First-principles data

## the gas-phase reaction AlH(CH3)Cl → AlH(CH3) + Cl
r2SCAN+rVV10//PBE0-D3(BJ) results
remark: not checked against measurements
reaction enthalpy at 298 K: 500.8 kJ mol⁻¹

## gas-phase reaction Ni(Me-amd)2 → Ni(Me-amd)(CH3) + CH3NCNCH3, Me-amd: N,N'-dimethylacetamidinate
ωB97M(2)//PBE0-D3(BJ) results
remark: not checked against measurements; far from the other functionals; a ground state's spin is unsure
reaction enthalpy at 298 K: 296.6 kJ mol⁻¹